V₆RhCu [Pm3̄] / r2SCAN meta-GGA / r2SCAN superconducting gap anisotropy on the Fermi surface: 36 % / intrinsic coherence length ξ_0 from r²SCAN: 63 nm / r2SCAN London penetration depth λ_L in the clean limit: 82 nm / λ_ep⟨(ħω)²⟩ with the r²SCAN functional: 400 meV² / Allen–Dynes logarithmic average frequency: 25.4 meV
Sc₂InS [P6₃/mmc], start: r²SCAN / G₀W₀@r²SCAN / excited-electron lifetime at 2 eV from one-shot GW: 4.36 fs / electron inelastic mean free path λ at 2 eV in the G0W0 approximation: 1.2 nm / G0W0 hole lifetime at 2 eV: 3.6 fs / G0W0 hole inelastic mean free path at 2 eV: 1.7 nm / electron inelastic mean free path λ at 5 eV in the G0W0 approximation: 0.5 nm